{"compound": "RuO(CH3)F3 adsorbed on Ru(0001)", "method": "rev-vdW-DF2", "longest C-H bond length within the adsorbate [Å]": 1.20, "longest Ru-F bond length within the adsorbate [Å]": 2.31, "Ru-O bond length within the adsorbate [Å]": 2.13}
{"compound": "Ti(CH2)Cl3 adsorbed on Al-terminated γ-TiAl(110)", "method": "rev-vdW-DF2", "longest C-H bond length within the adsorbate [Å]": 1.13, "longest Ti-Cl bond length within the adsorbate [Å]": 2.58}
{"compound": "CH4 adsorbed on tetragonal MoSi2(110) with mixed Mo/Si termination", "method": "rev-vdW-DF2", "longest C-H bond length within the adsorbate [Å]": 1.12}
{"compound": "CH3F adsorbed on Si-terminated MnP-type RhSi(011) (axes b < a < c)", "method": "rev-vdW-DF2", "longest C-H bond length within the adsorbate [Å]": 1.10, "C-F bond length within the adsorbate [Å]": 1.43}
{"compound": "C2H6 adsorbed on Al/Rh-terminated RhAl(110)", "method": "rev-vdW-DF2", "longest C-H bond length within the adsorbate [Å]": 1.12, "C-C bond length within the adsorbate [Å]": 1.52}
{"compound": "CH3CHCH2* on N/Ti-terminated TiN(100)", "method": "rev-vdW-DF2", "longest C-H bond length within the adsorbate [Å]": 1.11, "longest C-C bond length within the adsorbate [Å]": 1.50}
{"compound": "Ti(CH3)Br3 adsorbed on the Al-terminated Al3Ti(110) surface", "method": "rev-vdW-DF2", "longest C-H bond length within the adsorbate [Å]": 1.11}
{"compound": "Mo(acetylacetonate)3 adsorbate on the Mo(110) slab", "system": "acac: acetylacetonate", "method": "rev-vdW-DF2", "longest C-H bond length within the adsorbate [Å]": 1.16, "longest Mo-O bond length within the adsorbate [Å]": 2.11}
{"compound": "Si-terminated C49-TiSi2(021) slab (cell edges a < c < b) with adsorbed CH3Cl", "method": "rev-vdW-DF2", "longest C-H bond length within the adsorbate [Å]": 1.10, "C-Cl bond length within the adsorbate [Å]": 1.80}